First-principles data

Calculations on monoclinic (P21/c) Hf0.5Zr0.5O2 with Sc on 12.5% of the cation sites and compensating vacancies on 3.12% of the O sites (clamped to the polar phase's (001) plane at -2% biaxial strain, in its own lowest orientation, one quasi-random Hf14Zr14Sc4O62 cell) with r2SCAN+rVV10 (remark: not checked against measurements; the polar phase is strongly distorted) yield an energy relative to the polar orthorhombic Pca2_1 film of -12.1 meV per formula unit.

Calculations on Si on Hf's site next to Ti on Hf's site in HfO2 (space group Pca21) (charge -1, C1 symmetry, atom: the defect's Si, with 6 O as neighbours) with HSE06 at r2SCAN's lattice yield a highest local vibrational mode (LVM) frequency with only this atom allowed to move (96-site supercell, single-k-point sampling) of 528 cm⁻¹.

Calculations on Ge on Al's site next to Ge on Al's site in α-Al2O3 (space group R-3c) (charge -1, spin 1/2, about C1 symmetry, nucleus: O with 3 Al at 1.83 to 1.94 Å and 1 Ge at 2.05 Å, 2.05 Å from the atom with the most spin) with HSE06 (remark: this charge is never the stable one) yield a l = 1 component of the spin population in the atom's PAW sphere of 0.096 electrons.

Calculations on acid hydrolysis of the Sc–N bond in the ScN cluster model ScCl₂(H₂O)-NHSc(OH)₂(H₂O) by aqueous H₃O⁺ (1 M etchant, +3 explicit H2O, hydrolytic cleavage) with B3LYP-D4/C-PCM (remark: this method missed its lab check; the metal has fewer neighbors than in many solids, so may react far more easily than its film; the metal may hold too few waters; ωB97M-V's barriers on metals are below measured ones; forms with a further bridge, which can be much lower, were left out) yield an increase in Gibbs energy at 25 °C across the pair of points setting the barrier in ωB97M-V of 62.1 kJ mol⁻¹.

With r2SCAN+rVV10, we obtain for the reaction Si-O + HCl → Si-Cl + H-O of one molecule with one Si-O bond in a-SiO₂ after densification (single site chosen for a low-energy product: bond length 1.65 Å, Si under attack with 4 O neighbors, departing O with 2 Si neighbors and a bond angle of 123°) (remark: not checked against measurements; the glass is a bond-switching model) a pre-reactive complex energy relative to the separated reactants (free molecule and empty glass) of 0.49 eV.

With RPBE on r2SCAN geometries, we obtain for Nb migration by the vacancy mechanism in MoSi2 (space group I4/mmm) (on Mo's site, paired with a vacancy of Mo) (remark: not checked against measurements; a structure wasn't relaxed in its final electronic state; an upper bound; activation energies built on it missed their lab check) a migration barrier within the (001) plane of 5.86 eV, an upper bound on the 3D migration barrier of 8.55 eV and an E_saddle,max (solute hops) − E_min (solute–vacancy pair) of 5.24 eV.

Calculations on ScBr₃ + Si₂Cl₆ → Sc(SiCl₃)Br₂ + SiBrCl₃ (silylation, gas phase) with ωB97M-V//ωB97X-D3(BJ) (remark: not checked against measurements; an atom bridges the metal and another atom in the product) yield a Δ_rH(298 K) of 58.5 kJ mol⁻¹, a Gibbs free energy change for the reaction at 100 °C and 1 bar of 51.2 kJ mol⁻¹, a Gibbs free energy change for the reaction at 200 °C and 1 bar of 48.8 kJ mol⁻¹, a Gibbs free energy change for the reaction at 300 °C and 1 bar of 46.3 kJ mol⁻¹ and a Gibbs free energy change for the reaction at 400 °C and 1 bar of 43.8 kJ mol⁻¹.

With HISS, we obtain for N on C's site near the interface of nitrided SiO2 on the polar faces of 4H-SiC (interface 1, nitrided SiO₂ against the Si face ((0001)) of 4H-SiC, 1.4 Å into the 4H-SiC) (remark: one site in one model; shallow levels aren't counted) a thermodynamically stable charge state with E_F at the 4H-SiC valence band maximum of 1 e and an equilibrium defect charge with E_F aligned to the bottom of the conduction band of 4H-SiC of -1 e.

With r2SCAN-D4//ωB97X-D3(BJ), we obtain for gas-phase MoOCl₃ + HN(CH₃)₂ ⟶ MoO(N(CH₃)₂)Cl₂ + HCl (remark: the same calculation in ωB97M-V missed its lab check on transition metals' reaction enthalpies) a Δ_rH(298 K) of -3.0 kJ mol⁻¹.

Calculations on a defect pair of Al on the Ga site and an interstitial F atom in InGaZnO₄ (IGZO) (space group P2/m) (cation-ordered structure, total magnetic moment 2 μB for q = +1 and 1 μB for q = 0) with HISS (remark: the same atoms are lower as another defect; such values missed their lab check) yield a vertical emission energy for recombination of a conduction band electron with the defect in charge state +1 of 1.68 eV and a vertical absorption energy for exciting a valence band electron to the defect at charge +1 of 2.37 eV.

With ωB97M-V//ωB97X-D3(BJ), we obtain for the product complex of the gas-phase ligand exchange Sb(N(CH3)2)3 + SiH2Cl2 → Sb(N(CH3)2)2Cl + SiH2ClN(CH3)2 (multiplicity: singlet) (remark: not checked against measurements) a H_rel (298 K, separated reactants as zero) of -89.0 kJ mol⁻¹.

With PBEsol on HSE06 geometries, we obtain for an O vacancy (charge 0; 2.7 Å into the amorphous Hf0.5Zr0.5O2 from the interface; nearest its centre are Zr at 1.9 Å, O at 2.0 Å and Hf at 2.0 Å) in a stack of amorphous Hf0.5Zr0.5O2 on amorphous SiO2 (remark: atoms' shifts narrowly missed their lab check; one small model of the interface) a defect-induced initial-state Hf 4f core-level shift for one atom 3.2 Å from the defect center of -0.13 eV, a defect-induced initial-state Hf 4f core-level shift for one atom 3.5 Å from the defect center of -0.06 eV, a defect-induced initial-state Zr 3d core-level shift for one atom 3.6 Å from the defect center of 0.05 eV and a defect-induced initial-state O 1s core-level shift for one atom 3.6 Å from the defect center of -0.19 eV.

With LC-ωPBE-D3(BJ)/SMD//B3LYP-D4 with no outer waters, we obtain for the aqueous conversion of [VCl5(H2O)]⁻ (octahedral, doublet) to [VCl5]⁻ (trigonal bipyramidal, doublet) (equation balanced using liquid H2O) (remark: not checked against measurements) a standard ΔG at 25 °C of 4.3 kJ mol⁻¹.

Calculations on an ordered monolayer of the sulfonic acid C18H38O3S (R-SO3H → RSO3* + H*, R = octadecyl, H* on a surface anion) on uncoated rutile-phase TiO₂(110) (5.23 × 10¹⁴ molecules/cm², 2 per cell) with rev-vdW-DF2 (remark: not checked against measurements; sensitive to the slab's thickness; not every molecule is bonded to the surface; protons moved, so the layer isn't quite the equation's product) yield a grafting energy per molecule from the vapour onto the ungrafted surface (favourable when negative) of -2.93 eV and an area-normalized reaction energy with respect to the uncoated substrate and the vapor (negative values favorable) of -15.3 eV/nm².

Calculations on a C atom (bonded to H, O and 2 C) of intact adsorbed iPrOH on clean (100) surface of MgO (adsorbed at an areal density of 0.71/nm²) with r2SCAN ΔSCF on r2SCAN+rVV10 geometries yield a C 1s core-level binding energy (CLBE, from the surface's pre-adsorption vacuum level, aligned to one measured peak) of 291.30 eV.

Calculations on RhCl3 adsorbed on Si-terminated MnP-type RhSi(011) (axes b < a < c) precovered with 20.2 Rh per nm² (1.58 nm² cell) with optB88-vdW//rev-vdW-DF2 (remark: the same calculation in rev-vdW-DF2 missed its lab check on clean surfaces; an adsorbed state may be short-lived; it may split as it lands) yield an adsorption energy ΔE_ads (exothermic negative) of -6.11 eV.

With G0W0@ωB97X-D3(BJ)//ωB97X-D3(BJ), we obtain for gaseous GaMe3(NHMe2) (name: (dimethylamine)trimethylgallium) a negative of the energy of occupied level 1 relative to vacuum, counted from the highest, degenerate levels grouped of 9.0 eV.

Calculations on CH₂CN on the Ni-precovered (2.6 atoms nm⁻²), Ni/Si-terminated NiSi(111) surface (1.16 nm² of surface per periodic cell) with rev-vdW-DF2 yield a q_Bader(ads) of -2.11 e, a change in work function due to adsorption of -0.20 eV and a highest adsorbate normal-mode frequency (harmonic approximation) of 3108 cm⁻¹.

Calculations on the intermediate for Sn-O bond breaking in aqueous H₃PO₄ etching of SnO₂ (cluster model Sn(OH)₃-OSn(OH)₃) (4 further explicit waters, etchant at 1 mol/L, a path on which the metal first binds the new group; at this point: with the bond whole and a new group other than water on the metal) with B3LYP-D4/C-PCM yield a Sn-O bond distance (bond to the leaving group) of 2.138 Å.

With rev-vdW-DF2//r2SCAN+rVV10, we obtain for the reaction I* + H* → HI(g) (recombinative desorption) at the two atoms of one dimer (Ge-I and Ge-H) on Ge(001)-(2×1), bare except at the reaction site (cell cross-section 2.56 nm² parallel to the surface) (remark: r2SCAN+rVV10 missed its lab check on barriers; a lower path may exist; no saddle was found) an E_act of 1.86 eV.

Calculations on a hydroxyl's O at interstitial H (charge -1; with two electrons trapped on metals) in a-InGaZnO (In:Ga:Zn = 3:2:1) with r2SCAN (remark: such values missed their lab check; a learned potential made the glass; most sites may ionize in a larger cell; some sites aren't minima in HSE06; some sites include a lasting rearrangement of the glass; most sites are probably less stable than at charge +1) yield a mean abs(C_Q) of ¹⁷O over 3 sites coordinated by 3 In of 5.39 MHz, a mean magnitude of the ¹⁷O quadrupolar coupling constant C_Q over the 6 sites coordinated by 1 In and 1 Ga of 6.13 MHz and a mean magnitude of the nuclear quadrupole coupling constant C_Q of ¹⁷O over the 3 sites bonded to 1 In, 1 Ga and 1 Zn of 5.50 MHz.

With HSE06, we obtain for a defect pair of Mg on the In site and a P vacancy defect in InP (indium phosphide) (charge +1, spin 1/2, about C3v symmetry, nucleus: In with 3 P at 2.52 Å, with the most spin, mean of 3 alike) (remark: this charge is never the stable one; the isotropic part lacks core polarization) a smallest-magnitude principal component of the indium-115 hyperfine interaction of 160 MHz, an intermediate-magnitude principal value of the ¹¹⁵In hyperfine tensor of 161 MHz and a largest-magnitude principal component of the indium-115 hyperfine interaction of 309 MHz.

With r2SCAN, we obtain for interstitial Ge in zinc-blende ZnS (space group F-43m) (in the lowest form on its migration path) (remark: a rival form or path lies close; not checked against measurements) a minimum principal component of the elastic dipole tensor for q = 0 (positive = expansive) of 13.4 eV, a P_2 (q = 0), elastic dipole tensor eigenvalue with P_1 ≤ P_2 ≤ P_3 (positive for expansion) of 13.4 eV and a maximum eigenvalue of the elastic dipole tensor P_ij for q = 0 (positive = expansive) of 20.0 eV.

Calculations on an O atom (bonded to 1 In, 1 Ga and 1 Zn; 2.86 Å from the defect) at an O vacancy holding two H (charge 0; as two H on metals; the missing O was bonded to 1 In and 2 Zn; nearest metals Zn at 2.0 Å, In at 2.0 Å, Zn at 2.3 Å, In at 3.2 Å and Ga at 3.5 Å) in a-InGaZnO (In:Ga:Zn = 3:1:2) with r2SCAN (remark: not checked against measurements; a learned potential made the glass; with the core hole its sign may differ) yield an initial-state O 1s core-level shift (CLS) from the mean O binding energy in the defect-free film of -0.08 eV and an initial-state O 1s core-level shift (CLS) from the same atom's binding energy in the pristine structure of -0.01 eV.

Calculations on an O atom (bonded to 1 Ga and 3 Zn; 3.70 Å from the defect) at interstitial H (charge -1; as a hydroxyl; nearest metals Zn at 2.5 Å, Zn at 2.7 Å, Zn at 2.8 Å, Zn at 2.8 Å and Ga at 3.0 Å) in a-InGaZnO (In:Ga:Zn = 1:1:4) with HSE06 on r2SCAN geometries (remark: such values missed their lab check; a learned potential made the glass; metals trap two of the electrons, and in HSE06 such forms are almost never as stable as charge +1) yield a C_Q(¹⁷O) of -2.73 MHz.

With HSE06, we obtain for Ag on the Al site in AlN (aluminum nitride) (charge -1, spin 1/2, about C3v symmetry, nucleus: Al with 4 N at 1.84 to 1.91 Å, 4.97 Å from the atom with the most spin, mean of 3 alike) (remark: the isotropic part lacks core polarization) a smallest-magnitude principal component of A(²⁷Al) of 0.80 MHz, an intermediate-magnitude principal value of the ²⁷Al hyperfine tensor of 1.29 MHz and a largest-magnitude principal component of A(²⁷Al) of 3.50 MHz.

Calculations on the band of the O-H stretch of hydrogen-bonded OH bonded to three Ti (the higher in wavenumber of 2 such; one mode per cell) at the reacting site after the step O-H* + MoO2Cl2 → O-MoO2Cl* + HCl on TiN(111) with a full layer of O on the sites of the next N layer and H on one O in three (cell covering 0.9 square nanometres) with r2SCAN+rVV10 (remark: an idealized termination; the product may have lower forms) yield an average length of the bonds undergoing the stretching vibration of 0.978 Å, an interatomic force constant along the bond axis, from the Cartesian Hessian of 41.7 eV/Å² and a H-bond contact distance between H and O of 1.89 Å.

With TASK, we obtain for an O vacancy with added NH near the interface of amorphous HfO2 on amorphous InGaZn4O7 (0.2 Å into the amorphous HfO2 from interface 1) (remark: one site in one model; the glass itself may hold the carrier; the passivant doesn't stay bonded at the defect; the defect moves or rebonds away from this site; includes a wider rearrangement of the stack; its depth differs with its charge; the same calculation in HSE06 missed its lab check) a thermodynamic transition level ε(+4/+3) relative to the valence band maximum of amorphous InGaZn₄O₇ of 0.62 eV.

Calculations on fluorine substituting for oxygen in amorphous indium gallium zinc oxide (In:Ga:Zn = 2:1:3) with HSE06 (remark: a learned potential made the glass; not checked against measurements; some of the neutral vacancies are shallow in r2SCAN, and may ionise in a larger cell) yield a standard deviation over sites of the Fermi level, counted upwards from the conduction band minimum, at which the ion takes two electrons and parts into a neutral O vacancy and a distant ion (charge +1) of 0.30 eV.

With rev-vdW-DF2, we obtain for a single rhenium adatom on the chlorine-terminated (111) surface of silicon (one chlorine atom per top-layer atom) (remark: the same calculation in r2SCAN+rVV10 missed its lab check on barriers; it has partly or wholly broken a bond of the surface; assumes that the spin changes freely along the path) an adatom migration barrier for hopping in the most favorable direction of 0.934 eV.

With r2SCAN+rVV10, we obtain for the etch step *RuF3 + *F → RuF4(g) (the Ru is an adatom, and takes F from the terrace) on RuAl(110) with 4.0 F per nm² on its terrace (1.00 nm² cell) (remark: not checked against measurements; a structure isn't fully relaxed; r2SCAN+rVV10's magnetism here may be an artefact; the open-shell product is less sure) an E_des (from the most stable adsorbed form found) of 5.58 eV.

With r2SCAN, we obtain for the substitutional Ru-Ti pair (both on Cu sites) in Cu (copper) (space group Fm3̄m) (108-atom host supercell) a d(Ru–Ti) in the lowest-energy structure found of 2.34 Å.